At the r2SCAN level, ordered SrIn0.25Ga0.75 (Pmm2) shows a ρλ figure of merit along the worst transport axis of 114 ×10⁻¹⁶ Ω m². According to r2SCAN, Pt5InBi (P4/mmm) has a ⟨q_Bader⟩(Pt) of -0.40 e, a ⟨q_Bader⟩(In) of 1.18 e and a ⟨q_Bader⟩(Bi) of 0.79 e. According to r2SCAN, Y5Mg5Fe4Al12Si6 (P4/mmm) has a silicon 3p occupation number per atom of 3.0 and a centre of gravity of the occupied Si 3p states with respect to the Fermi energy of -3.87 eV. According to r2SCAN+rVV10, RbHgSnTe3 (Cmcm) has an unscreened plasma energy of the conduction electrons of 2.17 eV, a minimum unscreened plasma energy over polarizations of 1.40 eV, a lowest plasmon energy of 12.41 eV, an interband absorption edge of 0.55 eV, a solar absorptance of an opaque sample of 67 % and a VLT (10 nm film) of 41 %.